Computed values

| Compound | Space group | Case | Functional | Remark | Result |
|---|---|---|---|---|---|
| Ca/Hf co-substituted wurtzite GaN with cation-site fractions of 4.17% Ca and 4.17% Hf | - | σ = 0, single SQS configuration, Ga₄₄Ca₂Hf₂N₄₈ | r2SCAN+rVV10 | - | Bader charge of Ga (average) 1.66 e; Bader charge of Ca (average) 1.45 e; Bader charge of Hf (average) 2.34 e; Bader charge of N (average) -1.68 e |
| amorphous In-Ga-Zn-O (In:Ga:Zn = 2:1:1) | - | Zn atom (bonded to 4 O at 1.98 to 2.08 Å), melt-quench model no. 5, without defects | HSE06 on r2SCAN geometries | such values missed their lab check; a learned potential made the glass | ⁶⁷Zn NMR quadrupolar coupling parameter C_Q 12.9 MHz |
| hydroxylated monoclinic ZrO2(-111), with 4.5 bridging OH per nm² | - | reaction [C2H3O2]* + Ru(tmm)(CO)3 → [C2H3O2]Ru(tmm)(CO)2* + CO (Ru(tmm)(CO)3 = tricarbonyl(trimethylenemethane)ruthenium) at a full inhibitor layer of acetic acid (bound by AcOH + OH* → C2H3O2* + H2O; 4.5 per nm²), 1.33 nm² cell, gas at 10 Pa | transition-state theory on HSE06-D3(BJ)//r2SCAN+rVV10 | not checked against measurements; with estimated vibrations | log10 of the net rate per site in s⁻¹ at 150 °C, ignoring competing reactions -17.9; log10 of the net rate per site in s⁻¹ at 250 °C, ignoring competing reactions -14.6; log10 of the net rate per site in s⁻¹ at 350 °C, ignoring competing reactions -12.4 |
| Ru(0001), with a quarter layer of O in hcp hollows (2×2) | - | C atom (in C8H10O2Ru; bonded to 3 H and C; one of 2 alike) of the adsorbed product of the step Ru(dmbd)(CO)3 → Ru(dmbd)(CO)2* + CO* (dmbd = 2,3-dimethylbutadiene), coverage 0.99 per nm² | r2SCAN on r2SCAN+rVV10 geometries | the product may have lower forms | Q_Bader of C (ground state) 0.01 e; Bader charge on C in the core-hole state, including the charge of the hole -1.11 e; extra electrons in the adsorbate's Bader volumes with the core hole relative to the ground state (overestimate of charge transfer) 0.74; initial-state C 1s CLS range over like atoms (max − min) 0.12 eV |
| L12 PdCu3 | Pm-3m | - | HSE06 | not checked against measurements | product of bulk resistivity and electron mean free path, ρ₀λ, for constant mean free path 8.77 ×10⁻¹⁶ Ω m² |
| ring-opening step cyclo[CCCHCHCH]* → CCHCHCHC* on Al/Ir-terminated IrAl(110) | - | - | optB88-vdW//rev-vdW-DF2 | not checked against measurements | reaction energy E_rxn, non-interacting separate adsorbates -0.27 eV |
| the reaction CH3N* → CH3* + N* on Al/Sc-terminated Al3Sc(111) | - | - | r2SCAN+rVV10//rev-vdW-DF2 | the same calculation in rev-vdW-DF2 missed its lab check | energy barrier for the surface reaction from the adsorbed initial state 2.11 eV |
| amorphous InZnO_x (In/Zn = 5/1) | - | In atom (bonded to 4 O; to 6 O without the defect; 2.73 Å from the defect) at an O vacancy (charge +2; the missing O was bonded to 3 In and 1 Zn; nearest metals Zn at 2.5 Å, In at 2.6 Å, In at 2.7 Å, In at 2.7 Å and In at 3.0 Å) | LAK on r2SCAN geometries | such values missed their lab check, which had only other elements; a learned potential made the glass; the sign means little, as η is near 1 | indium-115 quadrupolar coupling C_Q 313 MHz |
| clean Cu(111) surface | - | reaction C4H10O3P* → C4H9* + HO3P* at a full inhibitor layer of butylphosphonic acid (bound by BuPO3H2 → PC4H10O3* + ½ H2; 5.4 per nm²), A = 1.48 nm² per cell | r2SCAN+rVV10 | this method missed its lab check on layers' densities and losses; other bonds change too; the products may lie far above their lowest places | energy change of reaction, with the products still adsorbed 2.73 eV |
| amorphous HfO2 | - | reaction Hf-O + H2 → Hf-H + H-O of one molecule with one Hf-O bond, mean over 3 typical bonds | r2SCAN+rVV10 | barely checked against measurements; a learned potential made the glass; probably about 0.2 eV too low, to judge by coupled cluster on molecules; the search is unsure in glasses with a metal; at some sites the attacked bond doesn't fully break; at some sites a higher saddle may lie on the way | saddle-point energy (isolated molecule + pristine glass taken as zero) 2.26 eV |
| adsorbed SiF₃N(CH₃)₂ on Si-terminated Mo₃Si(110) | - | - | r2SCAN+rVV10//rev-vdW-DF2 | the same calculation in rev-vdW-DF2 missed its lab check on binding energies | ΔG_ads (harmonic approximation, 200 °C, 10 Pa) 0.63 eV; ΔG_ads (harmonic approximation, 300 °C, 10 Pa) 0.90 eV; ΔG_ads (harmonic approximation, 400 °C, 10 Pa) 1.16 eV |
| reduced-density amorphous InGaZnO₄ (ρ = 5.53 g cm⁻³) | - | O atom (bonded to 2 In and 1 Ga; 3.48 Å from the defect) at interstitial H (charge -1; as H on metal; nearest metals In at 1.8 Å, In at 2.0 Å, In at 3.3 Å, Zn at 3.4 Å and Ga at 3.4 Å) | LAK on r2SCAN geometries | such values missed their lab check; a learned potential made the glass; usually not the lowest form at this charge | ¹⁷O quadrupole coupling C_Q (eQV_zz/h) 4.50 MHz |
| monoclinic Hf₀.₅Zr₀.₅O₂, space group P21/c, doped with yttrium (12.5% of cation sites) and containing 3.12% compensating oxygen vacancies | - | lattice-matched to the polar phase's (111) plane under +2% biaxial strain, own minimum-energy orientation, cation disorder from a single Hf₁₄Zr₁₄Y₄O₆₂ SQS | r²SCAN | not checked against measurements | one third of the trace of the static dielectric tensor at fixed strain 19.6; static ε^S33 in the film frame, long axis at ~55° and twofold axis at ~55° to the film normal, normal within the obtuse monoclinic angle 20.0; average high-frequency dielectric constant ε∞ 4.67; lowest principal low-frequency permittivity at constant strain, electronic plus ionic 16.9; intermediate principal static dielectric constant at constant strain 20.2; largest principal static dielectric constant at fixed strain 21.6 |
| isolated system of one neutral nitrogen atom and one neutral antimony atom | - | vs. Ecm, classical scattering on the repulsive part of V(r), lowest state found | scalar-relativistic PBE0 | not checked against measurements | MTCS at 100 eV 3.04 Å²; MTCS at 300 eV 1.74 Å²; MTCS at 1000 eV 0.845 Å²; MTCS at 3000 eV 0.374 Å² |
| the reaction Ti(CH2)* → Ti* + CH2* on Al-terminated Al3Ti(110) | - | - | optB88-vdW//rev-vdW-DF2 | this method puts whole depositions too far uphill; the program warned about an electronic state | reaction energy E_rxn, non-interacting separate adsorbates 0.56 eV |
| isolated system of one neutral yttrium atom and one neutral iodine atom | - | lowest electronic state found, head-on collision, vs. center-of-mass energy | scalar-relativistic MP2 | not checked against measurements | r_min(E = 3000 eV) 0.4986 Å |
| cubic CdRuLa₄ | #216 | relaxed using the r2SCAN functional | PBEsol | - | ⟨vF⟩ 1.49 ×10⁵ m/s |
| diamond cubic Si | #227 | Co interstitial defect, most favourable atomic arrangement for each defect charge | r²SCAN | the spin is unsure | relaxation volume in charge state 0 5.6 Å^3; strain derivative of the formation energy in charge state 0 under tensile biaxial strain in the (001) plane -43 meV/%; strain derivative of the defect formation energy under uniaxial tension along [110], charge state 0 -20 meV/% |
| a-SiO₂ with a surface OH coverage of 4.1 per nm² | - | reaction [C5H9O2]* + MoCl5 → Cl* + [C5H9O2]MoCl4 at a full inhibitor layer of pivalic acid (bound by tBuCOOH + OH* → C5H9O2* + H2O; 2.8 per nm²), less one molecule per cell,, 1.45 nm² supercell, gas pressure 10 Pa | transition-state theory on HSE06-D3(BJ)//r2SCAN+rVV10 | not checked against measurements; a higher saddle may lie on the way; an unconfirmed saddle; one patch of a glass that a learned potential made; the slab has a lower form; with estimated vibrations | log10 of the surface reaction rate constant relative to the adsorbed state, k in s⁻¹, T = 400 °C -5.2 |
| β-Si₃N₄(0001), surface coverage 6.0 NH₂ nm⁻² and 6.0 NH nm⁻² | - | reaction N-BCl2* + N2H4 → N-BCl(NHNH2)* + HCl (co-reactant's ligand exchange; following N-H* + BCl3 → N-BCl2* + HCl; the grafted B is bonded to one NH of the surface), A = 1.50 nm² per surface cell | ωB97M-V//r2SCAN+rVV10 with a CCSD(T) cluster correction | not checked against measurements | E_ads before reaction (negative = bound) -1.13 eV; reaction energy ΔE, separated reactants → separated products -0.32 eV; reaction energy from separated reactants to adsorbed products, before desorption -0.57 eV; desorption energy of the volatile product 0.26 eV |
| a-Al₂O₃ with a surface OH coverage of 7.2 per nm² | - | reaction CoCp(CO)2 → Co(C5H5)(CO)* + CO (CoCp(CO)2 = dicarbonyl(cyclopentadienyl)cobalt), A = 1.11 nm² per cell | r2SCAN+rVV10 | this method missed its lab check on barriers; includes a surface proton's move; one patch of a glass that a learned potential made; the slab has a lower form | ΔE‡ (from the adsorbed state) 1.62 eV |
| amorphous In-Ga-Zn-O (In:Ga:Zn = 1:3:6) | - | O atom (neighbours Ga at 1.85 Å (which has 4 O), Zn at 1.90 Å (4 O), Ga at 1.90 Å (4 O)), non-defective cell, melt-quench realization 4, spectrum broadened by 1 eV, photon energies calibrated using the experimental ZnO peak | r2SCAN with a full core hole | such values missed their lab check; a learned potential made the glass | O K-edge XANES onset energy at σ = 0.25 Mb 532.64 eV; centroid energy of the O K-edge absorption spectrum between 528 and 548 eV 538.78 eV; O K-edge XAS peak position (1st of 2 peaks) 534.1 eV; hν at the 2nd of 2 O K-edge absorption maxima 536.3 eV |
| zinc-blende GeSi | #216 | substitutional Nb on the Si site | r2SCAN with HSE06 band edges | - | lowest thermodynamically stable charge state -1 e |
| gas-phase reaction Ba(NMe2)2 → BaH(NMe2) + MeN=CH2 | - | - | ωB97M-V//PBE0-D3(BJ) | not checked against measurements; the saddle lies below the separated products | enthalpy of activation at 298 K (one step) 100.6 kJ mol⁻¹; one-step free-energy barrier, ΔG‡, at T = 298 K and p = 1 bar 99 kJ mol⁻¹; one-step free-energy barrier, ΔG‡, at T = 500 K and p = 1 bar 97 kJ mol⁻¹; one-step free-energy barrier, ΔG‡, at T = 700 K and p = 1 bar 94 kJ mol⁻¹ |